DFT results

Task: estimate the rev-vdW-DF2//r2SCAN+rVV10 result for the removal of one surface atom as SiF4(g) on half-OH, half-H terminated Si(100)-(2×1) surface (one of each per dimer, every OH on the same side of the row) with F in place of 3.4 OH per nm² (1.18 nm² supercell) (remark: not checked against measurements; an upper bound).
Answer: minimum removal energy over the sites sampled, any ligands coming from the surface 4.79 eV

Task: estimate the rev-vdW-DF2//r2SCAN+rVV10 result for the removal of one surface atom as H2O(g) on F-containing a-HfO2 with 1.7 HF/nm² adsorbed (rearranged structure) (1.20 nm² supercell) (remark: not checked against measurements; a rebuilt layer, which a real surface needn't reach; an upper bound; one patch of a glass that a learned potential made).
Answer: minimum removal energy over the sites sampled, any ligands coming from the surface 1.23 eV

Q: What does rev-vdW-DF2//r2SCAN+rVV10 give for the removal of one surface atom as CuH(g) on Cu(100) slab, initially bare, with H surface coverage of 7.9 atoms per square nanometre (1.01 nm² supercell) (remark: not checked against measurements; a rebuilt layer, which a real surface needn't reach; an upper bound)?
A: The minimum removal energy over the sites sampled, any ligands coming from the surface is 3.37 eV.

Q: What does rev-vdW-DF2//r2SCAN+rVV10 give for the removal of one surface atom as AlI3(g) on initially bare Al(110), after adsorbing 13.3 I per nm² (0.90 nm² cell) (remark: not checked against measurements; a rebuilt layer, which a real surface needn't reach; an upper bound)?
A: The minimum removal energy over the sites sampled, any ligands coming from the surface is 0.40 eV.